First-principles data

Crystal  System  Functional  Remark  Midgap formation energy [eV]  Lowest-formation-energy charge state at midgap [e]
indium phosphide  O_P defect, using elemental reference phases for the atomic chemical potentials  r²SCAN+rVV10 with HSE06 band edges  not checked against measurements  -0.84  1